First-principles data

GeB2Se4 (I422) by r2SCAN meta-GGA -> electron band mass 0.24 m_e
cubic NaBaScWO₆ (F4̄3m, cubic) by HSE06 hybrid DFT (remark: doubtful) -> electron band mass 0.61 m_e
trigonal K₃HF₂ (P3̄m1, trigonal) by rev-vdW-DF2 -> electron band mass 0.55 m_e
tetragonal SrAgSeCl (P4/nmm, tetragonal) by GGA-PBEsol -> electron band mass 0.22 m_e
monoclinic AgBO₂ (C2/c, monoclinic) by rev-vdW-DF2 -> electron band mass 0.70 m_e
monoclinic HgPb₂Cl₄ (C2/m, monoclinic) by GGA-PBEsol -> electron band mass 0.29 m_e
rhombohedral Sn₅S₂Se₂Te (R3m, rhombohedral) by optB88-vdW (remark: doubtful: the gap is so narrow that the bands may be inverted) -> electron band mass 0.14 m_e
orthorhombic BaTl₂Se₄ (Cccm, orthorhombic) by GGA-PBEsol -> electron band mass 0.32 m_e
triclinic Cs₃RbPd₂Te₂Se₂ (P1, triclinic) by vdW-DF3-opt2 (remark: doubtful) -> electron band mass 0.68 m_e
rhombohedral Pb₄HgSTe₄ (R3m, rhombohedral) by rVV10 -> electron band mass 0.46 m_e
tetragonal Ag₂HgSiTe₄ (I4̄2m, tetragonal) by r2SCAN meta-GGA (remark: doubtful: the gap is so narrow that the bands may be inverted) -> electron band mass 0.04 m_e
FrCs3At4 (Im-3m) by GGA-PBEsol -> electron band mass 0.21 m_e
monoclinic C₂SbO₃ (C2/m, monoclinic) by OFR2 -> electron band mass 1.54 m_e
rhombohedral Ag₂SnGeBr₆ (R3, rhombohedral) by TASK -> electron band mass 0.95 m_e
trigonal TiMn₂O₆ (P3̄1m, trigonal) by r2SCAN+rVV10 (remark: not the ground state) -> electron band mass 0.88 m_e
monoclinic Fr₂CsI₃Cl₆ (C2/m, monoclinic) by r2SCAN meta-GGA -> electron band mass 0.96 m_e
orthorhombic Cs₂TeS₂ (Cmc2₁, orthorhombic) by DFT-LDA -> electron band mass 0.59 m_e
ZnAg2SiS4 (Pmn21) by r2SCAN meta-GGA -> electron band mass 0.23 m_e
monoclinic YNbO₄ (C2/m, monoclinic) by r2SCAN+D3(BJ)-ATM -> electron band mass 1.25 m_e
triclinic CsKBi₂O₅ (P1, triclinic) by DFT-LDA -> electron band mass 1.27 m_e
rhombohedral RaPdF₆ (R3̄m, rhombohedral) by HLE17 (remark: doubtful) -> electron band mass 2.49 m_e
YGe2TaO8 (I-4) by GGA-PBEsol -> electron band mass 1.18 m_e
cubic CsSrIrH₆ (F4̄3m, cubic) by rev-vdW-DF2 -> electron band mass 0.86 m_e
tetragonal LiScO₂ (I4̄2d, tetragonal) by GGA-PBEsol -> electron band mass 0.99 m_e